Simulation summary

Within r2SCAN meta-GGA, a neutral oxygen vacancy (V_O) (site 3 of 4) in Lu2 O7 Si2 [P2_1/c] (relative to the pure elements, supercell of 44 atoms) is found to have an E_f of 6.41 eV. Within SevenNet-0 (machine-learned potential), a neutral Hf-on-Zr antisite in HfZrNb2N4 [P-6m2] (32-atom cell, from the pure elements) is found to have an E_f of -0.19 eV.